Simulation summary

formula; symmetry; case; theory; theoretical band gap [eV]; measured
orthorhombic NbW; Cmmm; at 12 GPa; optB88-vdW; 0.0; -
trigonal YLuAl2O6; P-3m1; -2% biaxial strain in the (10-10) plane; PBE0@PBE; 6.3; -
tetragonal HfO2; -; +2% uniaxial strain along [001]; HSE06@PBE; 6.5; unstrained HfO2 (phase not stated): band gap 6.0 eV
tetragonal CaTiO3; P4mm; -; HSE06; 3.9; CaTiO3 (Pnma): band gap 3.5 eV (powder)
SrLaGaO4; I4mm; +2% uniaxial strain along [110], other dimensions held; WC; 3.3; -
tetragonal ZrO2; P42/nmc; +2% uniaxial strain along [110], other dimensions held; HSE06@PBE; 5.9; unstrained ZrO2 (tetragonal, P42/nmc): band gap 5.8 eV
cubic ZnO; F-43m; -; LDA; 0.6; band gap 3.27 eV (zinc blende)
rhombohedral NaHV2O6; R3; -; GGA-PBEsol; 2.2; -